First-principles data

Within r2SCAN molecular dynamics, one impact of a neutral 15 eV Ar atom on chlorinated monoclinic-phase HfO₂(-111), 2.3 nm⁻² terminal Cl plus 6.9 nm⁻² bridging Cl (incident along the normal, aimed at a point 0.1 Å from the highest Hf atom, on a line that passes 0.10 Å from Hf at the top and 1.27 Å from O 1.5 Å below the top, slab at 0 K, depths below the host's highest atom, negative above it) (remark: one trajectory, not a mean) is found to have a gain in potential energy (at 54.8 fs) of 5.97 eV, a gain in potential energy (at 68.4 fs) of 5.31 eV, a gain in potential energy (at 81.9 fs) of 5.39 eV, a gain in potential energy (at 95.1 fs) of 6.20 eV, a gain in potential energy (at 108.2 fs) of 6.53 eV and a gain in potential energy (at 121.3 fs) of 6.41 eV.

An ordered monolayer of the phosphonic acid C6H6F9O3P (R-PO(OH)2 → RPO3H* + ½ H2, R = 1H,1H,2H,2H-perfluorohexyl) on clean Pt(111) single-crystal surface (coverage 3 molecules nm⁻², 1 per surface cell) was studied in rev-vdW-DF2 (remark: this kind of calculation missed its lab check), where its monolayer thickness (from the uncoated surface's top atom to the molecules', not counting H) equals 9.4 Å.